{"compound": "Ba-Sr-Zn compound Ba₂Sr₂Zn", "system": "slab model of the (001) surface, about 13 Å thick (on the ordered crystal's own axes)", "method": "DFT-HSE06", "calculated bandgap energy [eV]": 0.00}
{"compound": "In₃Ga₂P₅ (indium gallium phosphide)", "space_group": "C2, #5", "system": "point defect Ga_P (q = 0) (site 3 of 3), 30-atom cell, from the pure elements", "method": "MACE-MPA-0 (machine-learned potential)", "E_f [eV]": 1.15}